Q: What does DFT-r2SCAN give for the Cu2 Pd1 Y4 Zn1(11-20) surface [R-3m] (7.3 Å thin film)?
A: The vacuum work function is 3.31 eV.

Task: estimate the DFT-PBEsol result for Bi5 Hf4 Sb3 [Fmm2] (remark: doubtful).
Answer: mean density of states in a window of roughly ±0.4 eV centred on EF 0.361 states/eV per atom

Q: What does DFT-r2SCAN give for the (11-20) surface of Au2SnBi [P-6m2] (8.9 Å film)?
A: The mean density of states in a window of roughly ±0.2 eV centred on EF is 0.412 states/eV per atom.

Q: What does DFT-r2SCAN give for Fe1 Mn4 Ni5 [P4/mmm]?
A: The a is 2.816 angstrom, the cell length c is 15.38 angstrom, the mass per unit volume is 7.748 g/cm³, the mean NN distance is 2.506 angstrom and the shortest interatomic distance is 2.481 angstrom.

Q: What does PBEsol+D3 give for a sheet of InSb3STe5 [Cm] (3 layers) (remark: doubtful)?
A: The EA is 4.96 eV.

Q: What does DFT-PBEsol give for Co2 Cu3 Ni1 [P3m1]?
A: The mean density of states in a window of roughly ±0.2 eV centred on EF is 0.919 states/eV per atom, the spin polarization P close to the Fermi level is -62.31 %, the modulus of rigidity (Hill average) is 76.13 GPa, the polycrystalline Young's modulus (Hill) is 202.3 GPa, the elastic constant C11 is 322.8 GPa and the elastic constant C12 is 168.3 GPa.

Q: What does DFT-HSE06 give for the neutral Pd vacancy (V_Pd) in Au1 Bi4 Pd2 [R-3m] (28-atom simulation cell)?
A: The mean density of states in a window of roughly ±0.4 eV centred on EF is 0.361 states/eV per atom.

Q: What does DFT-HSE06 give for Hf4 N4 Nb1 Ta3 [I4mm]?
A: The theoretical energy band gap is 0.00 eV.

Q: What does DFT-PBEsol give for the Al3 Fe1 Mn2(110) surface [P4/mmm] (4.0 Å thin film)?
A: The net magnetic moment μ is 1.31 Bohr magnetons per atom.

Q: What does DFT-HSE06 give for Al3 Ga1 Ge4 Mn4 [I4mm] (remark: doubtful)?
A: The MnGaGe–MnAlGe mixing energy (P4/nmm endmembers as reference) is 3.199 meV/atom.

Q: What does optB86b-vdW give for the (010) surface of Cd2HgTe3 [Imm2] (13.8 Å film) (remark: doubtful: it includes the strain energy of another functional's geometry)?
A: The specific surface energy is 0.35 J m⁻².

Q: What does DFT-r2SCAN give for a 2D slab of S1 Se3 Sn3?
A: The VBM depth below vacuum is 5.11 eV.

Q: What does sX-LDA give for the N3 Nb1 Sr2(001) surface [C2/c] (12.5 Å thin film)?
A: The EA is 2.24 eV.

Q: What does HISS give for the La1 Pt2 Y1(010) surface [Amm2] (5.7 Å thin film)?
A: The mean density of states in a window of roughly ±0.2 eV centred on EF is 0.667 states/eV per atom.

Task: estimate the r2SCAN+SOC result for Nb substituting for Zr in YSc2ZrSb2 [I4mm] (1 in 5).
Answer: substitutional energy 1.44 eV

Task: estimate the DFT-PBEsol result for the (100) surface of ZrNiSi [Imm2] (3.9 Å film).
Answer: vacuum work function 4.39 eV

Task: estimate the DFT-HSE06 result for Ag3 K1 S4 Zr1 [P-43m].
Answer: volume 27.8 Å³ per atom

Q: What does DFT-HSE06 give for Zn2Cr3AlSe8 [R-3m]?
A: The net magnetic moment μ is 0.64 Bohr magnetons per atom.

Q: What does AM05 give for the As1 Cr1 Rh1(10-10) surface [P-62m] (16.6 Å thin film) (remark: not the ground state)?
A: The mean density of states in a window of roughly ±0.2 eV centred on EF is 0.799 states/eV per atom, the spin polarization P close to the Fermi level is 40.97 % and the maximum spin magnetic moment on a single atom is 3.657 Bohr magnetons.

Q: What does PET-OMat-S (machine-learned potential) give for Co replacing Ni (Co_Ni) (site 2 of 7) in Cu3 Ni13 [Amm2] (1 out of 26)?
A: The substitutional energy is 0.05 eV.

Task: estimate the MS0 result for As replacing Si (As_Si) in Ru1 Si2 Ta2 [C2/m] (1 out of 12) (remark: doubtful: it includes the strain energy of another functional's geometry).
Answer: substitutional energy 0.72 eV

Q: What does r2SCAN+rVV10 give for the Cr1 F8 Mn2 Sr1(100) surface [Cmmm] (10.5 Å thin film) (remark: not the ground state)?
A: The EA is 3.15 eV.

Task: estimate the PBEsol+DMFT result for the (110) surface of CoNiAs [F-43m] (5.7 Å film).
Answer: largest lasting magnetic moment of any d shell in the paramagnetic regime 0.698 Bohr magnetons, instantaneous d-shell moment (maximum over sites) 1.487 Bohr magnetons and quasiparticle mass enhancement 2.107

Q: What does rSCAN give for Sr replacing Hf (Sr_Hf) in dihafnium sulfide [P6_3/mmc] (1 out of 16)?
A: The mean density of states in a window of roughly ±0.4 eV centred on EF is 0.324 states/eV per atom.